Computed values

We ran r2SCAN+rVV10 on the etch step *NbO + *Cl → NbOCl(g) (the Nb is an adatom, and takes Cl from the terrace) on Nb(110) with 4.9×10¹⁴ cm⁻² Cl adsorbed on the terrace (1.23 nm² cell) (remark: not checked against measurements; the open-shell product is less sure; the saddle may be that of another motion) and found that its overall barrier (largest rise from any state to a later one, desorption included) is 5.74 eV.